Calculated properties

gaseous IrCp(vtms)(CO), name: carbonyl(cyclopentadienyl)(vinyltrimethylsilane)iridium
functional: G0W0@ωB97X-D3(BJ)//ωB97X-D3(BJ)
remark: not checked against measurements
ionisation energy of occupied level 13, counted from the highest, degenerate levels grouped: 13.9 eV
ionisation energy of occupied level 14, counted from the highest, degenerate levels grouped: 14.1 eV
ionisation energy of occupied level 15, counted from the highest, degenerate levels grouped: 14.4 eV
ionisation energy of occupied level 16, counted from the highest, degenerate levels grouped: 14.5 eV
ionisation energy of occupied level 17, counted from the highest, degenerate levels grouped: 14.7 eV
ionisation energy of occupied level 18, counted from the highest, degenerate levels grouped: 14.9 eV

gaseous HfCp2Br, name: bromobis(cyclopentadienyl)hafnium
functional: G0W0@ωB97X-D3(BJ)//ωB97X-D3(BJ)
remark: not checked against measurements
ionisation energy of occupied level 13, counted from the highest, degenerate levels grouped: 17.7 eV
ionisation energy of occupied level 14, counted from the highest, degenerate levels grouped: 18.2 eV
ionisation energy of occupied level 15, counted from the highest, degenerate levels grouped: 22.3 eV
ionisation energy of occupied level 16, counted from the highest, degenerate levels grouped: 22.7 eV
ionisation energy of occupied level 17, counted from the highest, degenerate levels grouped: 27.1 eV
ionisation energy of occupied level 18, counted from the highest, degenerate levels grouped: 38.7 eV

gaseous HfCl(OMe)2, name: chlorodimethoxohafnium
functional: G0W0@ωB97X-D3(BJ)//ωB97X-D3(BJ)
remark: not checked against measurements
ionisation energy of occupied level 13, counted from the highest, degenerate levels grouped: 30.5 eV

gaseous Si(CH2tBu)(OMe)3, name: trimethoxy(neopentyl)silane
functional: G0W0@ωB97X-D3(BJ)//ωB97X-D3(BJ)
ionisation energy of occupied level 13, counted from the highest, degenerate levels grouped: 15.8 eV
ionisation energy of occupied level 14, counted from the highest, degenerate levels grouped: 16.5 eV
ionisation energy of occupied level 15, counted from the highest, degenerate levels grouped: 17.5 eV
ionisation energy of occupied level 16, counted from the highest, degenerate levels grouped: 18.1 eV

gaseous Mo(iPrCp), name: (isopropylcyclopentadienyl)molybdenum
functional: G0W0@ωB97X-D3(BJ)//ωB97X-D3(BJ)
remark: not checked against measurements
ionisation energy of occupied level 13, counted from the highest, degenerate levels grouped: 13.1 eV
ionisation energy of occupied level 14, counted from the highest, degenerate levels grouped: 13.2 eV
ionisation energy of occupied level 15, counted from the highest, degenerate levels grouped: 13.5 eV
ionisation energy of occupied level 16, counted from the highest, degenerate levels grouped: 14.2 eV
ionisation energy of occupied level 17, counted from the highest, degenerate levels grouped: 14.5 eV
ionisation energy of occupied level 18, counted from the highest, degenerate levels grouped: 15.3 eV

gaseous Ni(CO)2(PF3), name: dicarbonyl(trifluorophosphine)nickel
functional: G0W0@ωB97X-D3(BJ)//ωB97X-D3(BJ)
remark: not checked against measurements
ionisation energy of occupied level 13, counted from the highest, degenerate levels grouped: 19.5 eV
ionisation energy of occupied level 14, counted from the highest, degenerate levels grouped: 22.6 eV
ionisation energy of occupied level 15, counted from the highest, degenerate levels grouped: 35.2 eV
ionisation energy of occupied level 16, counted from the highest, degenerate levels grouped: 38.3 eV
ionisation energy of occupied level 17, counted from the highest, degenerate levels grouped: 39.8 eV

gaseous YCl2(NiPr2), name: dichloro(diisopropylamido)yttrium
functional: G0W0@ωB97X-D3(BJ)//ωB97X-D3(BJ)
remark: not checked against measurements
ionisation energy of occupied level 13, counted from the highest, degenerate levels grouped: 15.0 eV
ionisation energy of occupied level 14, counted from the highest, degenerate levels grouped: 15.4 eV
ionisation energy of occupied level 15, counted from the highest, degenerate levels grouped: 16.2 eV
ionisation energy of occupied level 16, counted from the highest, degenerate levels grouped: 17.0 eV
ionisation energy of occupied level 17, counted from the highest, degenerate levels grouped: 18.5 eV
ionisation energy of occupied level 18, counted from the highest, degenerate levels grouped: 20.2 eV

gaseous Ru(allyl)(cod), name: (allyl)(1,5-cyclooctadiene)ruthenium
functional: G0W0@ωB97X-D3(BJ)//ωB97X-D3(BJ)
remark: not checked against measurements
ionisation energy of occupied level 13, counted from the highest, degenerate levels grouped: 12.4 eV
ionisation energy of occupied level 14, counted from the highest, degenerate levels grouped: 12.8 eV
ionisation energy of occupied level 15, counted from the highest, degenerate levels grouped: 13.0 eV
ionisation energy of occupied level 16, counted from the highest, degenerate levels grouped: 13.7 eV
ionisation energy of occupied level 17, counted from the highest, degenerate levels grouped: 14.2 eV
ionisation energy of occupied level 18, counted from the highest, degenerate levels grouped: 14.6 eV

gaseous Ru(cod)(CO)3, name: tricarbonyl(1,5-cyclooctadiene)ruthenium
functional: G0W0@ωB97X-D3(BJ)//ωB97X-D3(BJ)
remark: not checked against measurements
ionisation energy of occupied level 13, counted from the highest, degenerate levels grouped: 14.5 eV
ionisation energy of occupied level 14, counted from the highest, degenerate levels grouped: 14.9 eV
ionisation energy of occupied level 15, counted from the highest, degenerate levels grouped: 14.9 eV
ionisation energy of occupied level 16, counted from the highest, degenerate levels grouped: 15.2 eV
ionisation energy of occupied level 17, counted from the highest, degenerate levels grouped: 15.3 eV
ionisation energy of occupied level 18, counted from the highest, degenerate levels grouped: 15.7 eV

gaseous Zr(MeCp)2, name: bis(methylcyclopentadienyl)zirconium
functional: G0W0@ωB97X-D3(BJ)//ωB97X-D3(BJ)
remark: not checked against measurements
ionisation energy of occupied level 13, counted from the highest, degenerate levels grouped: 14.4 eV
ionisation energy of occupied level 14, counted from the highest, degenerate levels grouped: 14.4 eV
ionisation energy of occupied level 15, counted from the highest, degenerate levels grouped: 16.5 eV
ionisation energy of occupied level 16, counted from the highest, degenerate levels grouped: 17.4 eV
ionisation energy of occupied level 17, counted from the highest, degenerate levels grouped: 17.8 eV
ionisation energy of occupied level 18, counted from the highest, degenerate levels grouped: 21.1 eV

gaseous Cr(C2Me2)(CO)4, name: (2-butyne)tetracarbonylchromium
functional: G0W0@ωB97X-D3(BJ)//ωB97X-D3(BJ)
remark: not checked against measurements
ionisation energy of occupied level 13, counted from the highest, degenerate levels grouped: 15.3 eV
ionisation energy of occupied level 14, counted from the highest, degenerate levels grouped: 15.4 eV
ionisation energy of occupied level 15, counted from the highest, degenerate levels grouped: 15.9 eV
ionisation energy of occupied level 16, counted from the highest, degenerate levels grouped: 16.4 eV
ionisation energy of occupied level 17, counted from the highest, degenerate levels grouped: 16.7 eV
ionisation energy of occupied level 18, counted from the highest, degenerate levels grouped: 18.5 eV

gaseous ZrCp2Me2, name: bis(cyclopentadienyl)dimethylzirconium
functional: G0W0@ωB97X-D3(BJ)//ωB97X-D3(BJ)
remark: not checked against measurements
ionisation energy of occupied level 13, counted from the highest, degenerate levels grouped: 20.6 eV
ionisation energy of occupied level 14, counted from the highest, degenerate levels grouped: 22.6 eV
ionisation energy of occupied level 15, counted from the highest, degenerate levels grouped: 27.0 eV
ionisation energy of occupied level 16, counted from the highest, degenerate levels grouped: 35.6 eV

gaseous P(NMe2)2, name: bis(dimethylamido)phosphorus
functional: G0W0@ωB97X-D3(BJ)//ωB97X-D3(BJ)
remark: not checked against measurements
ionisation energy of occupied level 13, counted from the highest, degenerate levels grouped: 15.5 eV
ionisation energy of occupied level 14, counted from the highest, degenerate levels grouped: 15.8 eV
ionisation energy of occupied level 15, counted from the highest, degenerate levels grouped: 16.3 eV
ionisation energy of occupied level 16, counted from the highest, degenerate levels grouped: 17.9 eV
ionisation energy of occupied level 17, counted from the highest, degenerate levels grouped: 20.4 eV
ionisation energy of occupied level 18, counted from the highest, degenerate levels grouped: 21.7 eV

gaseous WF5(OtBu), name: (tert-butoxo)pentafluorotungsten
functional: G0W0@ωB97X-D3(BJ)//ωB97X-D3(BJ)
remark: not checked against measurements
ionisation energy of occupied level 13, counted from the highest, degenerate levels grouped: 16.4 eV
ionisation energy of occupied level 14, counted from the highest, degenerate levels grouped: 17.4 eV
ionisation energy of occupied level 15, counted from the highest, degenerate levels grouped: 17.4 eV
ionisation energy of occupied level 16, counted from the highest, degenerate levels grouped: 17.9 eV
ionisation energy of occupied level 17, counted from the highest, degenerate levels grouped: 18.2 eV
ionisation energy of occupied level 18, counted from the highest, degenerate levels grouped: 20.4 eV

gaseous MnBr(CO)5, name: bromopentacarbonylmanganese
functional: G0W0@ωB97X-D3(BJ)//ωB97X-D3(BJ)
remark: not checked against measurements
ionisation energy of occupied level 13, counted from the highest, degenerate levels grouped: 22.6 eV
ionisation energy of occupied level 14, counted from the highest, degenerate levels grouped: 35.7 eV

gaseous SnMe(OMe)2, name: dimethoxo(methyl)tin
functional: G0W0@ωB97X-D3(BJ)//ωB97X-D3(BJ)
remark: not checked against measurements
ionisation energy of occupied level 13, counted from the highest, degenerate levels grouped: 15.4 eV
ionisation energy of occupied level 14, counted from the highest, degenerate levels grouped: 16.6 eV
ionisation energy of occupied level 15, counted from the highest, degenerate levels grouped: 21.7 eV
ionisation energy of occupied level 16, counted from the highest, degenerate levels grouped: 22.6 eV
ionisation energy of occupied level 17, counted from the highest, degenerate levels grouped: 29.8 eV
ionisation energy of occupied level 18, counted from the highest, degenerate levels grouped: 30.1 eV

gaseous CrO2(OEt)2, name: diethoxodioxochromium
functional: G0W0@ωB97X-D3(BJ)//ωB97X-D3(BJ)
remark: not checked against measurements
ionisation energy of occupied level 13, counted from the highest, degenerate levels grouped: 15.1 eV
ionisation energy of occupied level 14, counted from the highest, degenerate levels grouped: 16.3 eV
ionisation energy of occupied level 15, counted from the highest, degenerate levels grouped: 16.3 eV
ionisation energy of occupied level 16, counted from the highest, degenerate levels grouped: 16.7 eV
ionisation energy of occupied level 17, counted from the highest, degenerate levels grouped: 16.8 eV
ionisation energy of occupied level 18, counted from the highest, degenerate levels grouped: 20.7 eV

gaseous Ta(NtBu)F3, name: (tert-butylimido)trifluorotantalum
functional: G0W0@ωB97X-D3(BJ)//ωB97X-D3(BJ)
remark: not checked against measurements
ionisation energy of occupied level 13, counted from the highest, degenerate levels grouped: 22.6 eV
ionisation energy of occupied level 14, counted from the highest, degenerate levels grouped: 23.2 eV
ionisation energy of occupied level 15, counted from the highest, degenerate levels grouped: 27.0 eV
ionisation energy of occupied level 16, counted from the highest, degenerate levels grouped: 36.1 eV

gaseous TaCl3(NEtMe), name: trichloro(ethylmethylamido)tantalum
functional: G0W0@ωB97X-D3(BJ)//ωB97X-D3(BJ)
remark: not checked against measurements
ionisation energy of occupied level 13, counted from the highest, degenerate levels grouped: 14.2 eV
ionisation energy of occupied level 14, counted from the highest, degenerate levels grouped: 15.4 eV
ionisation energy of occupied level 15, counted from the highest, degenerate levels grouped: 16.1 eV
ionisation energy of occupied level 16, counted from the highest, degenerate levels grouped: 16.6 eV
ionisation energy of occupied level 17, counted from the highest, degenerate levels grouped: 16.7 eV
ionisation energy of occupied level 18, counted from the highest, degenerate levels grouped: 20.2 eV

gaseous AsCl2(NiPr2), name: dichloro(diisopropylamino)arsine
functional: G0W0@ωB97X-D3(BJ)//ωB97X-D3(BJ)
ionisation energy of occupied level 13, counted from the highest, degenerate levels grouped: 14.2 eV
ionisation energy of occupied level 14, counted from the highest, degenerate levels grouped: 14.5 eV
ionisation energy of occupied level 15, counted from the highest, degenerate levels grouped: 14.9 eV
ionisation energy of occupied level 16, counted from the highest, degenerate levels grouped: 15.3 eV
ionisation energy of occupied level 17, counted from the highest, degenerate levels grouped: 15.9 eV
ionisation energy of occupied level 18, counted from the highest, degenerate levels grouped: 16.8 eV

gaseous Si(NHtBu)2, name: bis(tert-butylamido)silicon
functional: G0W0@ωB97X-D3(BJ)//ωB97X-D3(BJ)
ionisation energy of occupied level 13, counted from the highest, degenerate levels grouped: 14.8 eV
ionisation energy of occupied level 14, counted from the highest, degenerate levels grouped: 15.3 eV
ionisation energy of occupied level 15, counted from the highest, degenerate levels grouped: 16.1 eV
ionisation energy of occupied level 16, counted from the highest, degenerate levels grouped: 17.0 eV
ionisation energy of occupied level 17, counted from the highest, degenerate levels grouped: 18.1 eV
ionisation energy of occupied level 18, counted from the highest, degenerate levels grouped: 18.8 eV

gaseous Zr(OtBu)3, name: tris(tert-butoxo)zirconium
functional: G0W0@ωB97X-D3(BJ)//ωB97X-D3(BJ)
remark: not checked against measurements
ionisation energy of occupied level 13, counted from the highest, degenerate levels grouped: 24.4 eV
ionisation energy of occupied level 14, counted from the highest, degenerate levels grouped: 29.5 eV
ionisation energy of occupied level 15, counted from the highest, degenerate levels grouped: 35.3 eV
ionisation energy of occupied level 16, counted from the highest, degenerate levels grouped: 36.4 eV

gaseous HfCpCl3, name: trichloro(cyclopentadienyl)hafnium
functional: G0W0@ωB97X-D3(BJ)//ωB97X-D3(BJ)
remark: not checked against measurements
ionisation energy of occupied level 13, counted from the highest, degenerate levels grouped: 28.1 eV

gaseous MoOCl3, name: trichlorooxomolybdenum
functional: G0W0@ωB97X-D3(BJ)//ωB97X-D3(BJ)
remark: not checked against measurements
ionisation energy of occupied level 13, counted from the highest, degenerate levels grouped: 15.2 eV
ionisation energy of occupied level 14, counted from the highest, degenerate levels grouped: 25.3 eV
ionisation energy of occupied level 15, counted from the highest, degenerate levels grouped: 29.2 eV